PbGa4 in P4/nbm, tetragonal
functional: AM05
volume per atom: 21 Å³ per atom

IrWO5 in Amm2, orthorhombic, -1% axial strain in the [010] direction
functional: PET-MAD-S 1.6 (machine-learned potential)
total energy per atom referenced to zero strain: 1.499 meV/atom
σ (uniaxial, tension positive): -3.674 GPa